DFT results

Crystal	Symmetry	Functional	Density [g/cm³]	Energy above competing phases [meV/atom]	Cohesive energy [eV/atom]
Ag₃TeCl	R3	r²SCAN+rVV10	6.83	41	2.95